Simulation summary

Crystal & Space group & System & Method & Remark & Result \\
\hline
rhombohedral Ba$_2$RhAu & R3m & - & DFT-PBEsol & doubtful & mean Fermi velocity ⟨v$_F$⟩ 2.011 10⁵ m/s \\
PtTeSe & P-3m1 & - & r2SCAN+D3(BJ) & - & c$_{33}$ 35.67 GPa; c$_{44}$ 29.04 GPa; VRH Poisson's ratio 0.245 \\
rhombohedral CdSiN$_2$ & R-3m & - & DFT (LDA) & - & DOS within ~0.2 eV of E$_F$ 0.205 states/eV per atom; mean Fermi velocity ⟨v$_F$⟩ 2.391 10⁵ m/s \\
orthorhombic Ta$_3$Mo$_5$ & Imm2 & - & EAM (force field) & without LO-TO splitting & highest Γ-point phonon frequency 250 1/cm \\
rhombohedral LaRu$_2$FeO$_6$ & R3 & - & rSCAN & - & total magnetic moment per atom 0.5 μB per atom \\
monoclinic La$_2$Ni$_2$O$_5$ & C2/c & under 6 GPa & DFT-r2SCAN & - & total magnetic moment per atom 0.2 μB per atom \\
As$_{2}$Li$_{3}$Lu & P-3m1, No. 164 & - & DFT-PBEsol & - & V/N 16 Å^3/atom \\
monoclinic C$_2$I$_4$O$_2$Pt$_2$ & C2/c & (001) biaxial strain, ε$_∥$ = -2.25%, ε$_⊥$ = 0 & r2SCAN+D3(BJ) & doubtful & conduction-band effective mass 1.63 m_e \\